At the hybrid DFT (HSE06) level, rhombohedral VCrO2 in R-3m, #166 (spins up-up-down) shows a magnetic moment of 0.34 μB per atom. At the HSEsol level, monoclinic Pb3Ti2SnO9 in Cm, #8 shows a calculated Eg of 3.55 eV. At the MACE-MPA-0 (machine-learned potential) level, tetragonal PtCu2Al in P4/mmm, #123 shows a lowest zone-center optical phonon frequency (negative if imaginary) of 111.3 cm⁻¹. According to DFT (PBEsol), A15 Cr3Rh in Pm-3n, #223 (+4.5% shear strain between [110] and [001]) has a calculated Eg of 0.00 eV. Experiment gives unstrained Cr3Rh (A15, Pm-3n) a band gap of 0 eV (a metal, no gap). At the DFT (r2SCAN) level, tetragonal Ru3Ni2Cu in P4mm, #99 (-1.5% biaxial strain in the (001) plane) shows an average DOS within approximately ±0.2 eV of the Fermi level of 1.167 states/eV per atom, a total energy per atom referenced to zero strain of 5.056 meV per atom and a direction-averaged in-plane stress σip (positive for tension) of -4.358 GPa. According to DFT (r2SCAN), tetragonal BeMnTe2 in I-42d, #122 has an atomic volume of 26.7 Å³ per atom. According to DFT (r2SCAN), monoclinic AgSi2Bi2As in Cc, #9 has a lattice parameter along the a axis of 7.333 Å, a unit-cell parameter b of 13.14 Å, a c lattice constant of 7.373 Å, a crystallographic density Dx of 6.487 g cm⁻³, an average nearest-neighbour interatomic distance of 2.532 Å and an angle between the a and c axes of the conventional cell of 108.7 degrees. According to r2SCAN+D3(BJ)-ATM, monoclinic Rb4BeAsP in Cm, #8 (remark: doubtful: it includes the strain energy of another functional's geometry) has an E_f of -0.51 eV/atom. At the DFT (r2SCAN) level, trigonal InGa2Al3N6 in P3m1, #156 shows a crystallographic density Dx of 5.018 g cm⁻³, an average nearest-neighbour interatomic distance of 1.922 Å, a lattice parameter along the a axis of 3.197 Å, a c lattice constant of 15.67 Å and a mean bond length between the N site and its 4 nearest neighbours of 1.961 Å. At the HISS level, FeCoIn in I4mm shows a calculated Eg of 0.00 eV. At the hybrid DFT (HSE06) level, LiLu2NbO6 in P21/c shows a calculated minimum direct band gap of 5.311 eV. According to DFT (PBEsol), Ti2Cu3Ga in Cmmm has a calculated Eg of 0.00 eV.